Sc9HfIn2 in P4/mmm, #123 by r2SCAN meta-GGA -> net magnetic moment 0.31 μB/atom
Hf2FePtBi2 in I-42d, #122 by r2SCAN meta-GGA -> net magnetic moment 0.00 μB/atom
RhO(PO4) in C2/c, #15 by r2SCAN meta-GGA -> net magnetic moment 0.19 μB/atom
Ti3MoGa in C2/m, #12 by r2SCAN meta-GGA -> net magnetic moment 0.00 μB/atom